Simulation summary

| crystal | symmetry | system | theory | remark | result |
|---|---|---|---|---|---|
| Pt3Cu2Al10 | I4/mmm | neutral H interstitial, 30-atom cell | optB88-vdW | - | DOS near EF (about ±0.4 eV) 0.337 states/eV per atom |
| Sc4Pd2NiZn | R-3m | - | MS-B86bl | - | DOS near EF (about ±0.4 eV) 0.670 states/eV per atom |
| Sc₉HfAl₂ | P4/mmm, no. 123 | neutral Sc-on-Al antisite (Sc_Al), simulation box of 24 atoms | DFT (r2SCAN) | - | average outward displacement of the defect's nearest neighbors 0.037 angstrom; maximum host-atom displacement 0.078 angstrom |
| Cd₇S₂Se₃Te₂ | Cm, no. 8 | - | DFT (r2SCAN) | - | a-axis length 7.566 angstrom; cell length b 4.368 angstrom; cell length c 25.15 angstrom |
| Rh3Pt13 | Amm2 | neutral Rh vacancy (next to 11 Pt and 1 Rh), 32-atom cell | DFT (r2SCAN) | - | average outward displacement of the defect's nearest neighbors -0.048 angstrom; maximum host-atom displacement 0.061 angstrom |
| KNa₂Cu₃P₂ | R3̄m, no. 166 | neutral H at an interstitial site (Hᵢ), pure-element reservoirs, 32-atom supercell | hybrid DFT (HSE06) | doubtful: it includes the strain energy of another functional's geometry | formation energy E_f 1.15 eV |
| FePt₃Cu₂ | Cmmm, no. 65 | (010) facet, 11.7 Å thick film | DFT (r2SCAN) | - | calculated energy band gap 0.00 eV |
| SrZnSb₂ | I4/mmm, no. 139 | - | DFT (r2SCAN) | - | a-axis length 4.395 angstrom; cell length c 23.20 angstrom |
| CrGa₃ | P4₂/mnm, no. 136 | neutral Ga-on-Cr antisite (Ga_Cr), simulation box of 32 atoms | DFT (r2SCAN) | doubtful | total spin moment per cell 0.153 μ_B; largest local magnetic moment (spin contribution) 0.023 μ_B |
| keatite (silicon(IV) oxide) | P4₃2₁2, no. 96 | F replacing O (F_O) (site 1 of 3), 1 of 24 replaced | DFT (PBEsol) | doubtful: differences from other cells or methods may come from unequal k-meshes, smearings or other settings | largest local magnetic moment (spin contribution) 0.137 μ_B |
| AgCu₂AuSn₂ | Cmcm, no. 63 | (010) facet, 12.6 Å thick film | hybrid DFT (HSE06) | - | calculated energy band gap 0.00 eV |
| VNbO₄ | Cmm2, no. 35 | (100) facet, 6.6 Å thick film | r2SCAN+SOC | - | work function 4.87 eV |